* VGaAsO (P4/nmm): r2SCAN meta-GGA (remark: metallic, and in good metals electrons carry most of the heat) ratio of bulk modulus to shear modulus 2.82, speed of sound (longitudinal) 4.71 km/s, shear sound velocity 2.31 km/s, Debye-averaged speed of sound 2.60 km/s, Debye temperature 296 K, glass limit of κ_lat 0.76 W/mK
* C10H12N2O5 (P2_1, #4): r2SCAN+rVV10 m* of holes at 3° from the a-axis 6.0 m₀, mh* (∥ b) 31 m₀
* Ca3Au2Ga9 (Immm, #71): r2SCAN meta-GGA width of the hyperbolic region 0.00 eV, mean interband ε″ (800–2500 nm) 46
* CsEuS2 (R-3m, #166): r2SCAN+rVV10 Vzz(Cs) -15.5 ×10²¹ V/m², η of the EFG at Cs 0.00, absolute value of eQV_zz/h at the cesium nucleus 1.29 MHz, highest ν_NQR(Cs) 0.276 MHz, Vzz(S) 1.54 ×10²¹ V/m², η of the EFG at S 0.00
* LaRuB4 (Pbam, #55): r2SCAN meta-GGA mean interband ε″ (800–2500 nm) 16
* SrRhPdGa2 (P4/nmm): r2SCAN meta-GGA interband imaginary permittivity ε″ at 3 eV 7.7, interband imaginary permittivity ε″ at 5 eV 3.7
* Bi2SnSe4 (Cmcm): r2SCAN+rVV10 energy spacing of the two uppermost valence bands 0.08 eV
* PrPdSb2 (P4/nmm): r2SCAN+rVV10 (remark: metallic, and in good metals electrons carry most of the heat) ratio of bulk modulus to shear modulus 2.23, speed of sound (longitudinal) 3.81 km/s, shear sound velocity 2.02 km/s, Debye-averaged speed of sound 2.26 km/s, Debye temperature 230 K, glass limit of κ_lat 0.51 W/mK
* neodymium hydroxysulfate (P2_1/c, #14): r2SCAN meta-GGA NN H–O separation 0.97 Å, NN S–O separation 1.46 Å, NN Nd–O separation 2.39 Å
* Zr3AuN (Pm-3m), 197Au Mössbauer spectrum: r2SCAN meta-GGA nuclear quadrupole splitting of Au 0.00 mm/s
* Nb2P4O15 (P2_1, #4): r2SCAN shifted to the HSE06 gap n∞ 1.69, clamped-ion dielectric permittivity ε(∞) 2.86, n at 589 nm 1.72, Δn(λ → ∞) 0.060, optical birefringence at 589 nm 0.063, Abbe number 42
* ordered Fr2Te0.5Se0.5 (P4/mmm, #123): HSE06 hybrid DFT calculated min. direct gap 2.09 eV, calculated band gap in the presence of spin-orbit coupling 2.01 eV, calculated min. direct gap (incl. SOC) 2.01 eV
* Mn5As (Cmmm, #65): r2SCAN meta-GGA Vzz(As) 1.14 ×10²¹ V/m², η of the EFG at As 0.85, absolute value of eQV_zz/h at the arsenic nucleus 8.61 MHz, highest ν_NQR(As) 4.80 MHz
* Cs2GaTiI6 (Immm, #71): r2SCAN+U+rVV10 average volume of cesium atoms by Bader partitioning 42.3 Å^3, average volume of gallium atoms by Bader partitioning 20.8 Å^3, average volume of titanium atoms by Bader partitioning 11.7 Å^3, average volume of iodine atoms by Bader partitioning 49.5 Å^3
* ordered YTe0.75S0.25 (Cmmm, #65): r2SCAN+rVV10 cell volume per atom 27 Å³/atom
* RbAgSrI4 (P2_1/m, #11): r2SCAN+rVV10 Vzz(Sr) -3.83 ×10²¹ V/m², η of the EFG at Sr 0.98, absolute value of eQV_zz/h at the strontium nucleus 28.3 MHz, highest ν_NQR(Sr) 4.32 MHz